Simulation summary

Crystal & Space group & Case & Method & Remark & Result \\
\hline
clean Si0.5Ge0.5(100)-p(2×2) with buckled dimers & - & Si atom (in Cl5Si2; bonded to 3 Cl and Si) of reacted Si2Cl6 (split into Cl5Si2 (on Ge) and Cl (on Si)), adsorbate coverage of 0.82 per nm² & r²SCAN on r²SCAN+rVV10 geometries & one random arrangement of the alloy; other products may be lower & Q_Bader of Si (ground state) 1.99 e; Si Bader charge (core-hole state, incl. hole charge) 1.31 e; number of electrons gained by the adsorbate on core-hole formation from Bader analysis, which overestimates the charge transfer 0.38 \\
Si–O bond cleavage in the silicon oxynitride cluster model Si(NH2)2(OH)-OSiH3 by H2F3⁻ in aqueous solution & - & explicit solvation by 3 further H2O, 1 mol dm⁻³ etchant, by an associative mechanism & LC-ωPBE-D3(BJ)/SMD//B3LYP-D4 & this method missed its lab check & Gibbs free energy of association of the separated reactants into the reactant complex at 25 °C 3.6 kJ/mol; activation free energy from the separated reactants to the first transition state (Si–F bond formation) at 25 °C 31.7 kJ/mol; free-energy difference at 25 °C (first intermediate, an adduct, minus separated reactants) -36.7 kJ/mol; Gibbs free energy of the second transition state (H transfer) relative to the separated reactants at 25 °C -10.2 kJ/mol; ΔG of the second intermediate vs. separated reactants (adduct, 25 °C) -34.9 kJ/mol; Gibbs free energy of TS3 (Si-F bond formation) relative to the separated reactants at 25 °C -11.7 kJ/mol \\
Al(CH3)2Cl on Al/Rh-terminated RhAl(110) with 15.8 preadsorbed Rh atoms per nm² & - & in-plane cell area 1.01 nm² & RPBE//rev-vdW-DF2 & the same calculation in rev-vdW-DF2 missed its lab check on clean surfaces; an adsorbed state may be short-lived; it may split as it lands & E_ads (negative if bound) -1.06 eV; change in adsorbate binding energy from the clean surface (positive = weakened, negative = strengthened) -0.51 eV \\
gaseous SnCl3(NSi2H6) & - & name: trichloro(disilylamido)tin & binary-encounter-Bethe (BEB) theory on G0W0 levels//ωB97X-D3(BJ) & not checked against measurements & E(σ_max) for electron-impact ionization 66 eV \\
SiOₓ (amorphous, x = 1.5, cell formula Si44O66) & - & one triplet O2 molecule & r²SCAN on r²SCAN+rVV10 geometries & not checked against measurements; the glass is a bond-switching model; the search can miss sites where the gas takes an electron or reacts & binding energy at the deepest site in the host (free gas as zero, negative if bound, median across 5 cells) -0.09 eV \\
the reaction Zn(C2H5)2* → Zn(C2H5)* + C2H5* on Mo(110) precovered with 2.3 acac per nm² & - & 1.75 nm² cell, acac: acetylacetonate & optB88-vdW//rev-vdW-DF2 & the same calculation in rev-vdW-DF2 missed its lab check on clean surfaces' barriers; it may split as it lands; the layer has a lower arrangement that the search missed & activation energy (Ea) relative to the adsorbed reactant state 0.12 eV \\
ligand-transfer intermediate in the gas-phase reaction TaCl5 + In(CH3)3 → Ta(CH3)Cl4 + In(CH3)2Cl & - & multiplicity 1, old and new bonds coexisting, off-pathway & ωB97X-D3(BJ) & - & r_In–Cl (bond formed during the reaction) 2.49 angstrom; Mayer bond order for the indium–chlorine bond established in the course of the reaction 0.47 \\
amorphous indium-zinc oxide (2:1 In:Zn) & - & Zn atom (bonded to 4 O; 3.58 Å from the defect) at an O vacancy with one H 2.5 Å away (charge -1; as H on metal; the missing O was bonded to 4 In; the metals nearest to the vacant site are In at 1.6 Å, In at 1.9 Å, In at 2.4 Å, In at 2.6 Å and Zn at 3.6 Å) & DFT-r2SCAN & not checked against measurements; a learned potential made the glass; it may ionize in a larger cell; metals trap two of the electrons, and in HSE06 such forms are almost never as stable as charge +1; without the cell's charged background, about 0.2 eV higher per unit of positive charge; with the core hole its sign may differ & ΔEB(Zn 1s, initial state) with respect to the pristine-film Zn average -0.08 eV; initial-state Zn 1s core-level shift (CLS) from the same atom's binding energy in the pristine structure 0.02 eV \\
nitrogen dangling bond with three Ga neighbours plus an added F atom, near the interface of SiO2 grown on the polar faces of Al0.25Ga0.75N & - & distance from interface 2 1.1 Å, within Al0.25Ga0.75N, (000-1) N-face in contact with SiO2 & HISS & one site in one model; the site was built around H, so may be tight; a lower structure may be missing; a nearby site is lower; a lower state of another sort isn't counted; not checked against measurements & Eb(F) at constant q = 0 (vs. free F atom, Eb > 0 means bound) 1.32 eV \\
trimolybdenum silicide & #223 & freestanding 1.41 nm thick membrane with (100) surface orientation, made, transport at 300 K along the in-plane <100> axis of higher resistivity, slab of 11 atomic layers ending in Mo/Si planes on both sides & RPBE on rescaled r²SCAN geometries & not checked against measurements & ballistic electrical conductance per unit width with a rigid -0.2 eV shift of the Fermi level 11.0 G₀/nm; ballistic electrical conductance per unit width with a rigid -0.1 eV shift of the Fermi level 12.5 G₀/nm; ballistic electrical conductance per unit width with a rigid +0.1 eV shift of the Fermi level 13.0 G₀/nm; ballistic electrical conductance per unit width with a rigid +0.2 eV shift of the Fermi level 12.9 G₀/nm \\
W2C & P-31m & Ga migration by the interstitial mechanism & optB86b-vdW on r²SCAN geometries & not checked against measurements & migration barrier within the (001) plane 1.27 eV; migration barrier in all three dimensions 2.50 eV; solution energy at the highest saddle point, relative to bulk Ga 5.75 eV \\
amorphous HfO2 with a surface fluorine density of 6.7 nm⁻² & - & Hf atom (bonded to 4 N, and to F of the surface) of intact adsorbed Hf(NMe2)4, adsorbate coverage of 0.84 per nm² & PBEsol ΔSCF on r²SCAN+rVV10 geometries & its lab check passed, but had no case like this; one small patch, and a learned potential made the glass; the surface is metastable, as it has a lower form; less sure for a transition metal in a compound & Hf 4f7/2 chemical shift referenced to the substrate's own Hf 4f7/2 line -0.24 eV \\
p(2×2) asymmetric-dimer model of clean Ge(100) & - & one impact of a neutral 15 eV Ar atom, incidence: normal, aim offset: 0.1 Å from the highest Ge, impact parameters: 0.10 Å (Ge, top) and 1.87 Å (Ge, 1.6 Å below top), slab: 0 K & PBEsol on r²SCAN geometries & not checked against measurements; the slab is thin for this impact; not converged with the k-mesh; one trajectory, not a mean & E_final − E_initial (relaxed slab + outgoing species at rest vs. untouched slab + free projectile) 4.29 eV \\
tantalum monocarbide & #225 & free-standing [110] NW (diameter 1.27 nm), 36-atom Ta18C18 repeat unit & DFT-r2SCAN & magnetic here, unlike the bulk, perhaps spuriously; functionals differ widely on its moments; its moments gain little, and may vanish with more k-points & DOS at EF 0.281 states/(eV atom) \\
B occupying a lattice site of Ge with additional H near the interface between a film of GeO2 and its Ge(001) substrate & - & in the germanium, 3.6 Å away from interface 1 & DFT-HSE06 & one site in one model; not checked against measurements & ΔE_rxn for passivation (ref. molecular H2, EF at Ge midgap, neg. = exothermic) 0.58 eV \\
Si dangling bond backed by two O and one Si near the SiO2/Si(111) interface & - & 1.4 Å into the amorphous SiO2 from interface 1, total charge 0, reaction: Si• + HF → Si-F + H & HISS & one path at one site in one model; the released atom ends up bonded, not free; not checked against measurements & ΔE‡ (forward) 0.24 eV \\
titanium & #194 & freestanding 1.27 nm thick membrane with (10-10) surface orientation, made, 10 atomic planes, both surfaces ending in Ti 0.85 Å above the adjacent plane as cut & RPBE on rescaled r²SCAN geometries & functionals differ widely on its moments & maximum magnetic moment per atomic site 0.42 μ_B; minimum atomic magnetic moment m_min (negative when opposite to the largest moment) -0.06 μ_B; net total of the atom-resolved magnetic moments (10-atom cell) 1.38 μ_B \\
N2 adsorbed on Al/Cu-terminated η2-CuAl(001) (axes b < c < a) & - & - & optB88-vdW//rev-vdW-DF2 & the same calculation in rev-vdW-DF2 missed its lab check & E_ads (negative if bound) -0.24 eV; ΔE_form (ref. NH3(g) and H2(g)) 1.30 eV \\
bare Ta(110) surface & - & N atom (in C6H18N3Ti; bonded to 2 C and Ti) of the adsorbed product of the step Ti(NMe2)4 → Ti(NMe2)3* + NMe2*, adsorbate coverage of 0.81 per nm² & r²SCAN ΔSCF on r²SCAN+rVV10 geometries & its lab check passed, but had no case like this; the product may have lower forms & N 1s core-level binding energy relative to EF (calibrated against one experimental peak) 398.04 eV \\
gas-phase protolysis MoH2Cp2 + HN(CH3)2 → MoH(N(CH3)2)Cp2 + H2 & - & - & ωB97X-D3(BJ) & - & length of the reacting Mo–H bond in the first reactant 1.67 angstrom; Mayer bond order of the reacting Mo-H bond in the first reactant 0.84; Hirshfeld charge of Mo in the first reactant 0.35 e; d(H–N) of the reacting bond in the second reactant 1.01 angstrom; Mayer bond order (MBO) of the reactive H–N bond in the second reactant 0.98 \\
antiparallel bilayer of GaSe-type AlTe in AbbA AccA stacking & - & stacking sequence read from the bottom up, capital letters denote anions & rev-vdW-DF2 & not checked against measurements; sensitive to the choice of valence shells & relative stacking energy (reference: AbbA BaaB) 81.24 meV per unit cell; vertical separation between the closest atomic planes of neighboring layers 4.211 angstrom \\
aluminum & #225 & Ar_i, most stable site: Ar substituting for Al with the Al atom pushed out, Ar with 15 Al neighbours, Al atoms relaxed off their lattice sites & DFT-r2SCAN & - & Ar Bader charge -0.27 e; Bader atomic volume of argon 17.7 Å3 \\
breaking of the Si-O bond in a cluster model of SiGe, SiH(GeH3)2-OH, by HF with H3O⁺ participation in the aqueous phase & - & microsolvated by 3 additional H2O, c(preassociated etchant) = 1 mol/L, associative path & r²SCAN-D4/SMD//B3LYP-D4 & this method missed its lab check; no saddle was found, so a constrained structure stands in for it & ΔG(isolated reactants → transition state 2) for cleavage of the Si–O bond at 25 °C 23.7 kJ/mol \\
h-boron nitride & - & C_B–V_N center, at the measured lattice, charge -2, atom: C with 2 B at 1.48 to 1.55 Å and 1 N at 1.85 Å, part of the defect & PBEsol ΔSCF on r²SCAN geometries & such values missed their lab check & C 1s core-level binding energy shift relative to substitutional C on the N site in charge state -1 1.84 eV \\